Relaxed structures from a DFT study of La on Hf's site next to P on Si's site in HfSiO4 (I41/amd)

They can include metastable forms and reference structures, such as a clean host or a free molecule. Learned potentials proposed many of the starting structures, and made any amorphous part.

A periodic cell (Hf29LaO120PSi29, charge +1, net moment 1 μB), relaxed in HSE06:
180
Lattice="9.8859 3.2953 8.9375 3.2953 -9.8859 -8.9375 -3.2953 9.8859 -8.9375" pbc="T T T"
O -0.004 1.187 -15.965
O 1.224 -3.298 -14.473
O 1.211 -0.02 -13.82
Hf 3.288 0.053 -13.41
Si 0.007 3.289 -13.396
O 3.295 -2.113 -12.992
O 3.302 2.103 -12.989
O 0.014 2.077 -12.322
O 0.008 4.507 -12.33
P 3.295 -3.295 -12.008
Si 3.302 3.326 -11.92
O 2.082 0.033 -11.522
O 4.501 0.031 -11.519
O -2.086 6.58 -11.488
O 2.074 -3.295 -11.1
O 4.517 -3.296 -11.1
O 2.091 3.331 -10.845
O 4.516 3.335 -10.849
Si 3.299 -6.703 -10.453
Si 3.291 0.112 -10.453
Hf 0.024 3.29 -10.424
Hf 6.591 3.295 -10.43
O 6.589 -1.209 -10.031
O 0.016 1.21 -10.008
O 6.575 1.212 -10.015
O 0.006 5.375 -10.009
O 3.296 -7.907 -9.382
O 3.294 1.316 -9.382
O 3.3 -5.557 -9.316
O 3.29 -1.034 -9.316
O 3.309 5.409 -9.345
La 3.295 -3.296 -8.934
Si 0.006 -0.009 -8.94
Si 6.58 -0.003 -8.943
Hf 3.31 3.357 -8.933
Si 0 6.59 -8.944
O 5.574 -3.288 -8.602
O 1.24 3.308 -8.513
O 5.38 3.306 -8.524
O 7.801 3.284 -8.524
O 5.375 -6.59 -7.856
O 1.216 -0.001 -7.856
O 5.371 0.007 -7.857
O 7.797 -0.012 -7.872
O -1.21 6.587 -7.864
O 1.21 6.593 -7.864
Si 6.703 -3.288 -7.46
Hf 3.297 -6.652 -7.415
Hf 3.293 0.061 -7.415
Si 0.03 3.292 -7.438
Si 6.591 3.295 -7.449
Hf 3.307 6.616 -7.449
O 3.299 2.108 -7.028
O 9.878 2.058 -7.027
O 3.303 4.532 -7.027
O 3.295 -4.568 -6.858
O 3.295 -2.023 -6.858
O 6.62 -4.496 -6.38
O 6.626 -2.08 -6.376
O 0.016 2.075 -6.365
O 6.592 2.082 -6.375
O 0.012 4.501 -6.356
O 6.589 4.508 -6.375
O -0.013 8.679 -6.356
Hf 6.6 -6.569 -5.967
Hf 6.592 0.003 -5.964
Si 3.3 3.321 -5.952
Si 9.881 3.269 -5.952
Hf 0 6.59 -6.02
Hf 6.589 6.587 -5.964
Si 3.295 -3.296 -5.861
O 8.675 -0.011 -5.562
O 4.506 6.601 -5.562
O 4.516 -6.621 -5.535
O 2.075 0.03 -5.535
O 4.505 0.032 -5.533
O 2.071 6.593 -5.535
O 8.676 6.558 -5.533
O 8.692 -3.306 -4.89
O 2.084 3.315 -4.882
O 4.511 3.299 -4.88
O 8.67 3.292 -4.88
O 2.063 9.882 -4.873
O 2.067 -3.298 -4.825
O 4.523 -3.293 -4.825
Hf 6.608 -3.284 -4.468
Si 3.289 0.006 -4.458
Si 9.88 -0.005 -4.477
Hf 0.007 3.242 -4.473
Hf 6.591 3.295 -4.472
Si 3.302 6.595 -4.477
O 6.591 -5.361 -4.068
O 6.575 -1.207 -4.062
O -0.007 1.192 -4.052
O 6.582 1.217 -4.061
O 0.001 5.408 -4.054
O 6.599 5.374 -4.061
O 6.606 7.797 -4.062
O 9.896 -5.379 -3.396
O 3.287 -1.212 -3.393
O 9.847 -1.219 -3.404
O 3.281 1.218 -3.385
O 9.843 1.211 -3.405
O 3.338 5.379 -3.405
O 3.334 7.809 -3.404
Hf 9.885 -3.302 -2.984
Si 6.556 0.005 -2.989
Hf 3.309 3.297 -2.98
Hf 9.873 3.293 -2.98
Si 6.625 6.585 -2.989
Hf 3.297 9.892 -2.984
Hf 3.295 -3.295 -2.947
O 5.381 -3.285 -2.551
O 7.806 -3.283 -2.57
O 11.976 -3.327 -2.581
O 1.213 3.262 -2.584
O 5.379 3.295 -2.566
O 7.802 3.295 -2.566
O 5.375 9.874 -2.57
O 1.204 -0.036 -1.908
O 5.345 0.007 -1.913
O 7.765 0.003 -1.909
O 5.417 6.587 -1.909
O 7.836 6.584 -1.913
Si 6.596 -3.271 -1.49
Hf 3.271 0.005 -1.486
Hf 9.794 -0.004 -1.514
Si 6.591 3.295 -1.49
Hf 3.387 6.594 -1.514
Si 6.585 9.861 -1.49
O 9.901 -4.508 -1.078
O 3.289 -2.08 -1.072
O 9.887 -2.086 -1.093
O 3.279 2.085 -1.07
O 9.883 2.082 -1.093
O 3.298 4.509 -1.093
O 6.582 -2.064 -0.412
O 6.572 2.085 -0.416
O 6.609 4.505 -0.416
O 6.599 8.654 -0.412
O 6.576 11.067 -0.408
Si 9.896 -3.293 -0.005
Hf 6.525 0.011 0.001
Si 3.289 3.304 -0.003
Hf 6.657 6.579 0.001
Hf 6.576 13.119 0.004
O 10.903 -0.008 0.335
O 2.056 -0.013 0.425
O 4.467 0.004 0.417
O 8.542 -0.001 0.431
O 4.639 6.591 0.431
O 8.714 6.587 0.417
O 8.679 -3.284 1.066
O 11.105 -3.302 1.081
O 4.504 3.312 1.071
O 8.677 3.278 1.071
Si 3.265 0.003 1.499
Si 9.774 -0.008 1.478
Hf 6.591 3.295 1.486
Hf 6.579 9.86 1.488
O 6.543 -1.209 1.914
O 6.54 1.222 1.912
O 6.641 5.368 1.912
O 6.639 7.799 1.914
O 9.85 -1.215 2.561
O 3.279 1.22 2.573
O 9.856 1.201 2.558
Si 6.563 0.007 2.981
Hf 9.877 3.273 2.971
Si 6.618 6.583 2.981
O 5.377 3.306 3.391
O 7.804 3.284 3.391
O 7.785 0.01 4.048
O 7.823 6.594 4.064
Hf 9.868 -0.012 4.469
Si 6.591 3.295 4.465
O 9.886 2.066 4.869
O 6.58 2.083 5.541
Si 9.879 3.264 5.955
O 8.665 3.255 7.026

A periodic cell (Hf29LaO120PSi29), relaxed in HSE06:
180
Lattice="9.8859 3.2953 8.9375 3.2953 -9.8859 -8.9375 -3.2953 9.8859 -8.9375" pbc="T T T"
O -0.002 1.188 -15.968
O 1.224 -3.299 -14.472
O 1.212 -0.018 -13.817
Hf 3.288 0.056 -13.396
Si 0.005 3.284 -13.403
O 3.294 -2.114 -12.989
O 3.309 2.107 -12.986
O 0.014 2.077 -12.317
O 0.003 4.502 -12.333
P 3.295 -3.296 -12.004
Si 3.304 3.333 -11.919
O 2.085 0.047 -11.518
O 4.499 0.041 -11.515
O -2.086 6.58 -11.491
O 2.07 -3.296 -11.103
O 4.52 -3.296 -11.103
O 2.089 3.347 -10.851
O 4.521 3.352 -10.854
Si 3.297 -6.716 -10.432
Si 3.292 0.124 -10.432
Hf 0.027 3.293 -10.43
Hf 6.59 3.295 -10.43
O 6.595 -1.209 -10.033
O 0.013 1.213 -10.006
O 6.576 1.212 -10.016
O 0.003 5.375 -10.014
O 3.293 -7.943 -9.39
O 3.297 1.352 -9.39
O 3.301 -5.573 -9.317
O 3.289 -1.018 -9.316
O 3.306 5.413 -9.344
La 3.295 -3.296 -8.922
Si 0.002 -0.007 -8.94
Si 6.583 -0.003 -8.944
Hf 3.308 3.35 -8.929
Si 0 6.59 -8.949
O 5.586 -3.288 -8.609
O 1.235 3.314 -8.512
O 5.381 3.311 -8.523
O 7.799 3.278 -8.524
O 5.385 -6.596 -7.853
O 1.205 0.004 -7.853
O 5.382 0.011 -7.854
O 7.802 -0.013 -7.875
O -1.209 6.587 -7.866
O 1.208 6.593 -7.866
Si 6.706 -3.288 -7.46
Hf 3.297 -6.62 -7.432
Hf 3.293 0.028 -7.432
Si 0.028 3.294 -7.436
Si 6.59 3.295 -7.448
Hf 3.306 6.611 -7.45
O 3.297 2.106 -7.031
O 9.879 2.056 -7.018
O 3.301 4.534 -7.018
O 3.295 -4.585 -6.858
O 3.295 -2.007 -6.858
O 6.623 -4.497 -6.382
O 6.629 -2.08 -6.377
O 0.01 2.078 -6.362
O 6.597 2.083 -6.373
O 0.012 4.503 -6.354
O 6.584 4.506 -6.373
O -0.012 8.677 -6.354
Hf 6.59 -6.57 -5.966
Hf 6.584 0.003 -5.964
Si 3.298 3.311 -5.954
Si 9.882 3.278 -5.954
Hf 0 6.59 -6.018
Hf 6.597 6.586 -5.964
Si 3.295 -3.296 -5.891
O 8.674 -0.011 -5.562
O 4.507 6.601 -5.562
O 4.522 -6.637 -5.528
O 2.068 0.046 -5.528
O 4.513 0.05 -5.526
O 8.667 6.539 -5.526
O 2.07 6.593 -5.534
O 8.69 -3.305 -4.89
O 2.083 3.312 -4.879
O 4.509 3.294 -4.878
O 8.671 3.296 -4.878
O 2.063 9.878 -4.871
O 2.07 -3.298 -4.83
O 4.519 -3.294 -4.83
Hf 6.595 -3.284 -4.472
Si 3.29 0.011 -4.465
Si 9.878 -0.004 -4.478
Hf 0.007 3.238 -4.459
Hf 6.59 3.295 -4.471
Si 3.303 6.593 -4.478
O 6.592 -5.359 -4.072
O 6.575 -1.206 -4.061
O 6.589 1.219 -4.057
O 0.001 5.408 -4.052
O 6.591 5.371 -4.057
O 6.605 7.795 -4.061
O -0.014 1.187 -4.049
O 9.9 -5.378 -3.399
O 3.291 -1.207 -3.396
O 9.846 -1.219 -3.405
O 3.281 1.217 -3.38
O 9.843 1.213 -3.407
O 3.337 5.377 -3.407
O 3.334 7.808 -3.405
Hf 3.295 -3.296 -2.97
Hf 9.887 -3.302 -2.984
Si 6.558 0.006 -2.989
Hf 3.301 3.292 -2.98
Hf 9.879 3.298 -2.98
Si 6.622 6.584 -2.989
Hf 3.293 9.892 -2.984
O 5.38 -3.285 -2.553
O 7.805 -3.284 -2.57
O 11.977 -3.337 -2.578
O 1.209 3.247 -2.581
O 5.378 3.292 -2.565
O 7.802 3.297 -2.565
O 5.376 9.873 -2.57
O 1.206 -0.052 -1.914
O 5.347 0.008 -1.913
O 7.766 0.002 -1.908
O 5.414 6.587 -1.908
O 7.834 6.582 -1.913
Si 6.595 -3.271 -1.491
Hf 3.267 0.001 -1.492
Hf 9.798 -0.003 -1.513
Si 6.59 3.295 -1.49
Hf 3.383 6.593 -1.513
Si 6.586 9.861 -1.491
O 9.9 -4.509 -1.078
O 3.292 -2.081 -1.076
O 9.881 -2.088 -1.095
O 3.282 2.082 -1.068
O 9.878 2.084 -1.094
O 3.303 4.505 -1.094
O 6.579 -2.062 -0.415
O 6.572 2.084 -0.416
O 6.608 4.505 -0.416
O 6.602 8.652 -0.415
O 6.579 11.063 -0.406
Si 9.892 -3.293 -0.006
Hf 6.522 0.01 0
Si 3.292 3.302 -0.002
Hf 6.658 6.579 0
Hf 6.577 13.126 0.009
O 10.89 -0.009 0.329
O 2.06 -0.02 0.425
O 4.469 0.002 0.419
O 8.534 -0.001 0.435
O 4.646 6.591 0.435
O 8.712 6.588 0.419
O 8.673 -3.283 1.063
O 11.094 -3.307 1.083
O 4.509 3.311 1.069
O 8.671 3.278 1.069
Si 3.266 0 1.502
Si 9.77 -0.009 1.477
Hf 6.59 3.295 1.49
Hf 6.58 9.865 1.488
O 6.54 -1.211 1.914
O 6.537 1.221 1.914
O 6.644 5.369 1.914
O 6.64 7.801 1.914
O 9.846 -1.216 2.56
O 3.285 1.216 2.576
O 9.853 1.2 2.556
Si 6.564 0.005 2.983
Hf 9.885 3.274 2.972
Si 6.617 6.585 2.983
O 5.377 3.307 3.39
O 7.804 3.283 3.39
O 7.785 0.008 4.048
O 7.822 6.598 4.066
Hf 9.881 -0.012 4.465
Si 6.59 3.295 4.464
O 9.884 2.063 4.865
O 6.576 2.082 5.539
Si 9.876 3.257 5.956
O 8.659 3.238 7.021

A periodic cell (Hf29LaO120PSi29, charge -2), relaxed in HSE06:
180
Lattice="9.8859 3.2953 8.9375 3.2953 -9.8859 -8.9375 -3.2953 9.8859 -8.9375" pbc="T T T"
O 0.004 1.223 -15.981
Si 0 0.013 -14.906
O 1.211 -3.266 -14.492
O 1.213 0.011 -13.841
Hf 3.273 -0.004 -13.414
Si 0.004 3.322 -13.417
O 3.287 -2.094 -12.99
O 3.106 2.027 -13.022
O 0.029 2.111 -12.351
O 0.018 4.531 -12.345
Si 3.495 3.266 -11.976
Si 3.298 -3.311 -11.921
Hf 0.024 0.044 -11.928
O 2.295 -6.585 -11.549
O 2.09 -0.031 -11.502
O 4.501 0.012 -11.499
O -2.117 6.601 -11.513
O 4.517 -3.322 -10.852
O 2.18 3.3 -10.882
O 2.094 -3.301 -10.834
O 4.511 3.294 -10.63
Hf 0.094 3.315 -10.462
Si 3.424 -6.589 -10.421
Si 3.293 -0.006 -10.42
Hf 6.611 3.285 -10.275
O 6.57 -1.227 -10.002
O 0.077 1.237 -10.048
O 6.605 1.198 -9.996
O -0.024 5.384 -10.013
O 3.323 -1.227 -9.359
O 3.324 -7.799 -9.343
O 3.336 -5.38 -9.34
O 3.283 1.194 -9.333
O 3.231 5.393 -9.311
Si 0.065 0.014 -8.984
Hf 3.295 -3.291 -8.941
Si 6.582 -0.015 -8.924
Hf 3.293 3.292 -8.927
Si -0.022 6.596 -8.94
O 1.224 3.313 -8.559
O 1.224 -3.255 -8.507
O 5.377 -3.304 -8.545
O 7.832 3.255 -8.454
O 5.396 3.247 -8.419
O 5.393 -6.606 -7.892
O 1.249 -0.014 -7.894
O 7.799 -0.014 -7.859
O -1.228 6.582 -7.861
O 1.195 6.618 -7.868
O 5.375 0.011 -7.848
O 5.366 6.586 -7.796
Hf 3.288 -6.581 -7.457
Si 6.584 -3.293 -7.46
Si 0.018 3.305 -7.47
Hf 3.282 0.003 -7.428
Si 6.617 3.284 -7.376
Hf 3.285 6.588 -7.442
O 3.283 -4.5 -7.037
O 3.305 -2.081 -7.04
O 3.297 2.08 -7.017
O 9.898 2.091 -7.035
O 3.305 4.512 -7.01
O 6.533 -4.519 -6.409
O 6.544 -2.077 -6.393
O 0.077 2.093 -6.406
O 0.059 4.528 -6.408
O -0.023 8.663 -6.382
O 6.631 2.071 -6.313
O 6.616 4.511 -6.33
Hf 6.521 -6.596 -5.998
Si 3.277 -3.286 -5.964
Hf -0.007 6.586 -5.962
Hf 6.589 -0.014 -5.942
Si 3.317 3.293 -5.948
Hf 6.584 6.6 -5.923
O 4.469 -6.574 -5.602
O 8.676 0.03 -5.558
O 2.095 -0.004 -5.549
O 4.522 0.003 -5.524
O 2.078 6.583 -5.539
O 4.504 6.586 -5.515
O 8.66 6.609 -5.522
O 8.597 -3.314 -5.058
O 2.058 -3.291 -4.897
O 4.48 -3.274 -4.885
O 2.115 3.298 -4.867
O 4.541 3.287 -4.882
O 8.677 3.341 -4.893
O 2.053 9.825 -4.896
Hf 6.556 -3.323 -4.484
Si 3.287 0.003 -4.472
Si 9.885 0.102 -4.479
Hf 0.031 3.282 -4.501
Si 3.286 6.568 -4.46
Hf 6.62 3.292 -4.432
O 6.463 -5.376 -4.099
O 6.593 -1.22 -4.058
O 0.006 1.222 -4.057
O 0.015 5.373 -4.072
P 8.877 -6.735 -3.987
O 6.608 1.205 -4.029
O 6.598 5.385 -4.033
O 6.588 7.817 -4.048
O 3.271 -1.205 -3.388
O 9.881 -1.033 -3.354
O 3.313 1.209 -3.386
O 9.881 1.333 -3.442
O 3.315 5.362 -3.383
O 3.272 7.774 -3.379
O 9.772 -5.639 -3.335
Hf 3.245 -3.28 -2.987
La 9.901 -3.319 -2.985
Si 6.594 -0.018 -2.969
Hf 3.363 3.283 -2.97
Si 6.615 6.606 -2.968
Hf 3.277 9.829 -2.974
O 7.605 -3.365 -2.604
O 5.427 3.279 -2.558
O 7.838 3.301 -2.555
O 5.347 9.891 -2.559
O 5.24 -3.258 -2.518
O 1.371 3.293 -2.503
O 1.193 0.018 -1.911
O 5.373 -0.024 -1.905
O 7.801 -0.005 -1.889
O 5.392 6.609 -1.905
O 7.842 6.61 -1.917
Si 6.471 -3.303 -1.476
Hf 3.292 -0.001 -1.497
Hf 9.885 0.022 -1.483
Si 6.632 3.288 -1.463
Hf 3.307 6.568 -1.479
Si 6.566 9.894 -1.494
O 3.229 -2.071 -1.066
O 3.374 2.068 -1.053
O 9.935 2.095 -1.113
O 3.377 4.502 -1.054
O 9.908 -4.579 -0.87
O 9.881 -2.009 -0.901
O 6.572 -2.083 -0.409
O 6.614 2.064 -0.415
O 6.616 4.527 -0.444
O 6.581 8.682 -0.43
O 6.579 11.106 -0.417
Hf 0.016 0.006 -0.002
Hf 6.591 0.007 0.01
Si 3.365 3.285 0.019
Hf 6.615 6.578 -0.019
Si 9.883 -3.279 0.08
O 2.082 0.006 0.405
O 4.504 -0.034 0.408
O 8.668 0.049 0.427
O 4.506 6.608 0.408
O 8.693 6.593 0.4
O 8.707 3.313 0.955
O 11.105 -3.281 1.141
O 4.532 3.294 1.132
Si 3.295 -0.013 1.481
Si 9.886 0.011 1.492
Hf 6.584 9.883 1.481
Hf 6.713 3.293 1.602
O 6.577 5.39 1.832
O 6.596 -1.23 1.907
O 6.56 1.182 1.907
O 6.593 7.822 1.854
O 3.294 1.203 2.543
O 9.874 -1.209 2.562
O 9.883 1.208 2.576
Si 6.592 6.59 2.912
Si 6.575 -0.018 2.985
Hf 9.781 3.307 2.951
O 7.873 3.309 3.227
O 5.37 3.248 3.408
O 7.886 6.603 3.87
O 7.783 -0.044 4.064
Hf 9.858 0.025 4.459
O 9.857 2.076 4.904
O 6.434 1.947 5.477
Si 9.852 3.305 5.951
O 8.658 3.301 7.059

A periodic cell (Hf29LaO120PSi29), relaxed in DD-r2SCAN (26.9% exact exchange):
180
Lattice="9.8282 3.2761 8.9057 3.2761 -9.8282 -8.9057 -3.2761 9.8282 -8.9057" pbc="T T T"
O -0.003 1.182 -15.908
O 1.219 -3.279 -14.414
O 1.206 -0.019 -13.771
Si 0.004 3.264 -13.354
Hf 3.268 0.054 -13.348
O 3.274 -2.099 -12.938
O 3.29 2.093 -12.934
O 0.014 2.064 -12.276
O 0.002 4.477 -12.293
P 3.275 -3.276 -11.961
Si 3.285 3.314 -11.876
O 2.07 0.047 -11.473
O 4.474 0.04 -11.47
O -2.073 6.541 -11.445
O 2.054 -3.276 -11.068
O 4.496 -3.276 -11.068
O 2.075 3.329 -10.816
O 4.496 3.335 -10.819
Si 3.278 -6.678 -10.395
Si 3.272 0.125 -10.395
Hf 0.027 3.274 -10.392
Hf 6.551 3.276 -10.392
O 6.555 -1.203 -9.993
O 0.013 1.207 -9.965
O 6.536 1.207 -9.975
O 0.002 5.342 -9.974
O 3.273 -7.9 -9.361
O 3.277 1.347 -9.361
O 3.282 -5.543 -9.286
O 3.268 -1.009 -9.286
O 3.287 5.381 -9.313
La 3.275 -3.276 -8.889
Si 0.002 -0.007 -8.907
Si 6.544 -0.003 -8.911
Hf 3.288 3.333 -8.896
Si -0.001 6.552 -8.917
O 5.555 -3.267 -8.573
O 1.229 3.296 -8.477
O 5.348 3.293 -8.488
O 7.754 3.259 -8.488
O 7.758 -0.013 -7.851
O 5.351 -6.558 -7.827
O 1.199 0.006 -7.827
O 5.348 0.011 -7.829
O -1.204 6.549 -7.841
O 1.202 6.555 -7.841
Hf 3.277 -6.583 -7.404
Si 6.668 -3.268 -7.431
Hf 3.273 0.03 -7.404
Si 0.028 3.275 -7.409
Si 6.551 3.276 -7.42
Hf 3.286 6.573 -7.423
O 9.821 2.041 -6.988
O 3.277 2.094 -7.002
O 3.281 4.511 -6.988
O 3.275 -4.561 -6.825
O 3.275 -1.992 -6.825
O 6.584 -4.472 -6.361
O 6.591 -2.066 -6.357
O 6.558 2.07 -6.353
O 6.544 4.482 -6.353
O 0.009 2.065 -6.342
O 0.011 4.479 -6.335
O -0.013 8.625 -6.335
Hf -0.001 6.552 -5.996
Hf 6.551 -6.532 -5.943
Si 3.275 -3.276 -5.867
Hf 6.545 0.004 -5.941
Si 3.279 3.293 -5.932
Si 9.824 3.259 -5.932
Hf 6.558 6.548 -5.941
O 4.496 -6.601 -5.503
O 2.054 0.048 -5.503
O 8.621 -0.011 -5.538
O 4.488 0.053 -5.501
O 8.614 6.499 -5.501
O 2.055 6.555 -5.509
O 4.481 6.563 -5.538
O 8.638 -3.286 -4.876
O 2.068 3.294 -4.866
O 4.484 3.275 -4.864
O 8.618 3.277 -4.864
O 2.048 9.82 -4.857
O 2.056 -3.278 -4.815
O 4.494 -3.274 -4.815
Hf 6.557 -3.265 -4.456
Si 9.819 -0.004 -4.461
Hf 6.551 3.276 -4.454
Si 3.283 6.555 -4.461
Si 3.27 0.012 -4.448
Hf 0.006 3.222 -4.443
O 6.553 -5.326 -4.053
O 6.537 -1.2 -4.041
O -0.016 1.183 -4.028
O 6.551 1.214 -4.037
O 6.551 5.338 -4.037
O 0 5.375 -4.033
O 6.566 7.752 -4.041
O 9.842 -5.345 -3.39
O 3.272 -1.202 -3.387
O 9.788 -1.213 -3.396
O 3.261 1.212 -3.37
O 9.785 1.208 -3.398
O 3.318 5.344 -3.398
O 3.314 7.765 -3.396
Hf 3.275 -3.276 -2.958
Hf 9.829 -3.283 -2.973
Si 6.52 0.007 -2.977
Hf 3.281 3.274 -2.968
Hf 9.821 3.278 -2.968
Si 6.582 6.545 -2.977
Hf 3.273 9.834 -2.973
O 7.761 -3.264 -2.556
O 11.905 -3.316 -2.565
O 1.204 3.229 -2.567
O 5.345 3.273 -2.551
O 7.758 3.279 -2.551
O 5.342 9.816 -2.556
O 5.347 -3.266 -2.539
O 1.199 -0.053 -1.91
O 5.313 0.009 -1.909
O 7.722 0.003 -1.904
O 5.38 6.549 -1.904
O 7.789 6.543 -1.909
Si 6.556 -3.251 -1.485
Hf 3.247 0.002 -1.486
Hf 9.743 -0.003 -1.507
Si 6.551 3.276 -1.484
Hf 3.36 6.555 -1.507
Si 6.547 9.803 -1.485
O 9.842 -4.483 -1.07
O 3.272 -2.067 -1.068
O 9.823 -2.073 -1.087
O 3.261 2.069 -1.059
O 9.82 2.071 -1.086
O 3.282 4.481 -1.086
O 6.54 -2.047 -0.417
O 6.533 2.071 -0.417
O 6.569 4.481 -0.417
O 6.562 8.599 -0.417
O 6.54 10.999 -0.407
Si 9.835 -3.273 -0.005
Hf 6.482 0.011 0
Si 3.272 3.283 -0.001
Hf 6.62 6.541 0
Hf 6.538 13.047 0.01
O 10.824 -0.009 0.333
O 2.045 -0.02 0.428
O 4.442 0.002 0.421
O 8.481 -0.001 0.44
O 8.66 6.55 0.421
O 4.621 6.552 0.44
O 8.621 -3.263 1.055
O 11.031 -3.288 1.077
O 4.484 3.293 1.061
O 8.618 3.259 1.061
Si 3.246 0.001 1.497
Si 9.711 -0.008 1.474
Hf 6.551 3.276 1.485
Hf 6.54 9.807 1.483
O 6.5 -1.205 1.912
O 6.496 1.216 1.912
O 6.606 5.336 1.912
O 6.603 7.757 1.912
O 9.787 -1.211 2.549
O 9.794 1.195 2.544
O 3.265 1.211 2.564
Si 6.524 0.005 2.973
Hf 9.827 3.256 2.963
Si 6.579 6.547 2.973
O 5.343 3.289 3.383
O 7.759 3.263 3.383
O 7.741 0.009 4.029
O 7.778 6.561 4.049
Si 6.551 3.276 4.449
Hf 9.822 -0.012 4.45
O 9.826 2.049 4.852
O 6.536 2.069 5.516
Si 9.818 3.238 5.936
O 8.606 3.217 6.993

A periodic cell (Hf29LaO120PSi29, charge -2), relaxed in DD-r2SCAN (26.9% exact exchange):
180
Lattice="9.8282 3.2761 8.9057 3.2761 -9.8282 -8.9057 -3.2761 9.8282 -8.9057" pbc="T T T"
O -0.005 1.215 -15.921
O 1.196 -3.249 -14.437
O 1.199 0.009 -13.796
Hf 3.244 -0.008 -13.366
Si -0.004 3.3 -13.37
O 3.074 2.011 -12.973
O 3.26 -2.083 -12.939
O 0.021 2.095 -12.311
O 0.009 4.504 -12.306
Si 3.27 -3.295 -11.879
Hf 0.015 0.043 -11.884
Si 3.469 3.242 -11.935
O 2.276 -6.547 -11.506
O 2.067 -0.035 -11.457
O 4.467 0.012 -11.455
O -2.114 6.559 -11.469
O 2.071 -3.284 -10.8
O 4.483 -3.306 -10.818
O 2.158 3.278 -10.848
O 4.478 3.272 -10.596
Si 3.398 -6.553 -10.384
Si 3.265 -0.008 -10.383
Hf 0.086 3.293 -10.425
Hf 6.565 3.261 -10.239
O 6.521 -1.225 -9.963
O 0.065 1.229 -10.007
O 6.556 1.188 -9.959
O -0.034 5.348 -9.974
O 3.295 -7.758 -9.314
O 3.309 -5.349 -9.31
O 3.296 -1.224 -9.331
O 3.253 1.186 -9.304
O 3.201 5.356 -9.281
Si 0.052 0.011 -8.95
Hf 3.267 -3.275 -8.91
Si 6.533 -0.018 -8.894
Hf 3.266 3.269 -8.896
Si -0.032 6.554 -8.909
O 5.336 -3.288 -8.512
O 1.209 -3.237 -8.473
O 1.209 3.291 -8.526
O 5.353 3.223 -8.384
O 7.778 3.231 -8.421
O 5.352 -6.572 -7.87
O 1.233 -0.019 -7.869
O 5.332 0.009 -7.825
O 7.745 -0.016 -7.836
O -1.232 6.54 -7.837
O 5.324 6.544 -7.771
O 1.18 6.578 -7.845
Hf 3.26 -6.545 -7.431
Si 6.537 -3.277 -7.434
Hf 3.253 0 -7.402
Si 0.011 3.282 -7.444
Si 6.57 3.261 -7.35
Hf 3.256 6.546 -7.416
O 3.255 -4.479 -7.008
O 3.277 -2.07 -7.012
O 3.267 2.063 -6.988
O 9.831 2.075 -7.006
O 3.277 4.484 -6.981
O 6.485 -4.498 -6.391
O 6.495 -2.067 -6.375
O 0.072 2.076 -6.388
O 0.053 4.5 -6.39
O -0.033 8.607 -6.363
O 6.584 2.054 -6.294
O 6.568 4.484 -6.312
Hf 6.474 -6.561 -5.977
Si 3.248 -3.27 -5.943
Hf 6.541 -0.017 -5.922
Si 3.29 3.27 -5.927
Si 9.819 3.287 -5.947
Hf -0.016 6.544 -5.941
Hf 6.537 6.558 -5.902
O 4.435 -6.539 -5.58
O 2.068 -0.008 -5.525
O 4.485 0 -5.501
O 8.614 0.028 -5.535
O 2.056 6.541 -5.517
O 4.471 6.544 -5.492
O 8.599 6.567 -5.498
O 8.535 -3.299 -5.047
O 2.034 -3.276 -4.884
O 4.445 -3.258 -4.871
O 2.094 3.276 -4.852
O 4.509 3.264 -4.869
O 8.616 3.32 -4.88
O 2.03 9.763 -4.883
Hf 6.507 -3.307 -4.469
Si 3.256 -0.001 -4.456
Si 9.817 0.1 -4.464
Hf 0.024 3.261 -4.486
Hf 6.573 3.27 -4.417
Si 3.258 6.526 -4.445
O 6.415 -5.348 -4.083
O 0.007 5.338 -4.055
P 8.825 -6.702 -3.98
O 6.546 -1.218 -4.04
O -0.002 1.213 -4.039
O 6.56 1.196 -4.011
O 6.551 5.349 -4.014
O 6.541 7.77 -4.031
O 3.241 -1.203 -3.381
O 3.284 1.2 -3.379
O 9.814 1.325 -3.435
O 3.287 5.324 -3.375
O 3.244 7.726 -3.371
O 9.71 -5.613 -3.328
O 9.813 -1.027 -3.345
Hf 3.215 -3.265 -2.977
La 9.836 -3.303 -2.975
Si 6.547 -0.021 -2.959
Hf 3.337 3.26 -2.961
Si 6.569 6.564 -2.958
Hf 3.25 9.766 -2.964
O 7.55 -3.354 -2.592
O 5.198 -3.24 -2.504
O 1.359 3.27 -2.489
O 5.386 3.256 -2.546
O 7.785 3.279 -2.542
O 5.305 9.829 -2.547
O 1.179 0.015 -1.908
O 5.33 -0.028 -1.903
O 7.747 -0.007 -1.886
O 5.351 6.568 -1.903
O 7.79 6.569 -1.915
Si 6.423 -3.288 -1.471
Hf 3.263 -0.004 -1.492
Hf 9.818 0.021 -1.478
Si 6.585 3.266 -1.458
Hf 3.279 6.525 -1.474
Si 6.518 9.833 -1.489
O 3.198 -2.06 -1.059
O 9.866 2.08 -1.104
O 3.348 2.051 -1.046
O 3.351 4.474 -1.047
O 9.841 -4.557 -0.861
O 9.814 -1.997 -0.892
O 6.527 -2.073 -0.412
O 6.565 2.047 -0.417
O 6.567 4.498 -0.447
O 6.534 8.626 -0.433
O 6.532 11.04 -0.42
Hf 0.007 0.003 -0.002
Hf 6.543 0.003 0.01
Si 3.338 3.262 0.018
Hf 6.567 6.537 -0.02
Si 9.816 -3.263 0.081
O 2.059 0.004 0.408
O 4.471 -0.04 0.41
O 8.607 0.047 0.429
O 4.472 6.567 0.41
O 8.631 6.552 0.404
O 8.644 3.291 0.951
O 11.033 -3.264 1.134
O 4.5 3.271 1.123
Si 3.267 -0.017 1.475
Si 9.819 0.009 1.486
Hf 6.536 9.823 1.475
Hf 6.66 3.27 1.596
O 6.528 5.355 1.827
O 6.548 -1.228 1.903
O 6.51 1.172 1.903
O 6.544 7.775 1.851
O 9.808 -1.207 2.547
O 3.267 1.194 2.53
O 9.816 1.2 2.564
Hf 9.717 3.284 2.943
Si 6.544 6.548 2.899
Si 6.527 -0.022 2.973
O 7.814 3.286 3.223
O 5.329 3.226 3.394
O 7.835 6.563 3.848
O 7.73 -0.051 4.044
Hf 9.791 0.021 4.442
O 9.791 2.059 4.891
O 6.393 1.928 5.446
Si 9.785 3.283 5.929
O 8.597 3.278 7.03
